Calculated properties

[r2SCAN meta-GGA] monoclinic Ca₃CoC₄(311) (#12), without spin polarization: workfunction = 2.45 eV
[r²SCAN+rVV10, without spin-orbit coupling, at 300 K] tetragonal Hg₃BeSe₄ (#121): electron density-of-states effective mass = 0.04 m0, m*_DOS,h = 1.06 m0
[r²SCAN+rVV10] rhombohedral Rb₃CuSe₂(101̄0) (#167): surface energy per unit area = 0.37 J m⁻²
[r2SCAN meta-GGA] monoclinic Fe₈Co₂Ga(501̄) (#12): workfunction = 3.87 eV
[r2SCAN meta-GGA] hexagonal Lu₃Pt₅ (#189): heat of formation = -1.27 eV/atom
[r²SCAN+rVV10] monoclinic CuAuTe₄(111̄) (#13): surface energy per unit area = 0.50 J m⁻²
[HSE06 hybrid DFT] Na2ThSe3 (C2/m): theoretical lowest direct bandgap = 3.20 eV, theoretical energy gap including spin-orbit interaction = 3.11 eV
[r2SCAN meta-GGA] hexagonal CaRh₃Si₂ (#191): cell volume per atom = 16.1 Å^3/atom
[DD-RSH-CAM with spin-orbit coupling] cubic In₃AlSb₄ (#215): theoretical electronic band gap = 0.69 eV
[r2SCAN meta-GGA] hexagonal Sc₅Pb₃ (#193): B_0 = 73 GPa
[r²SCAN+rVV10] Mg2In2Te5 (C2), no spin: density = 4.84 g cm⁻³, atomisation energy per atom = 3.07 eV/atom
[r2SCAN meta-GGA] corundum-type Mg₄Nb₂O₉: area fraction of {0001} facets in the Wulff shape = 10.5 %
[r2SCAN meta-GGA] Zn2GeSiN4 (P21): net magnetization = 0.00 μB/atom
[r2SCAN meta-GGA] ScZr2Si2 (P4/mbm), (310) surface: surface energy per unit area = 1.85 J m⁻²
[r2SCAN meta-GGA] B1 yttrium nitride: density = 5.83 g cm⁻³, decomposition energy (negative if stable) = -334 meV per atom, atomisation energy per atom = 6.41 eV/atom [experimental value: density 5.89 g/cm³ (X-ray density), cohesive energy 1197 kJ/mol, or 6.203 eV per atom (heats of formation)]
[r2SCAN meta-GGA] tetragonal BaIn₆ (#125): density = 6.56 g cm⁻³, decomposition energy (negative if stable) = 36 meV per atom, atomisation energy per atom = 2.68 eV/atom, DOS at the Fermi level = 0.27 per eV per atom
[r2SCAN meta-GGA] rhombohedral Ti₃NbC₂ (#166), dilute O solute: E_sol(O_C) = -5.68 eV, heat of solution of oxygen on the carbon sublattice at the solubility limit = 0.26 eV, volume change per O atom substituting for C = -2.0 Å^3
[r2SCAN meta-GGA] Tm5InGa2 (I4/mcm): density = 9.01 g cm⁻³, decomposition energy (negative if stable) = -13 meV per atom, DOS at the Fermi level = 0.57 per eV per atom
[r2SCAN meta-GGA] tetragonal SrAg₂GeS₄ (#121): theoretical lowest direct bandgap = 1.25 eV
[r2SCAN meta-GGA] monoclinic Y₁₅WO₁₈(O₂)₇(001) (#8) (remark: perhaps lowered by a distortion): surface energy per unit area = 0.85 J m⁻²
[DFT (PBEsol)] Sr5Sn2Bi (I4/mcm), (102) surface: surface energy per unit area = 0.61 J m⁻²
[RPA, on RPBE's structures] tetragonal ZrNb₂(110) (#139), sites: 1: ΔE_H* (RPA) = -0.98 eV
[r2SCAN meta-GGA] monoclinic SrRhSi₂(101̄) (#11): workfunction = 2.51 eV
[HSE06 hybrid DFT] orthorhombic GdCuO₃ (#62): cell volume per atom = 11.8 Å^3/atom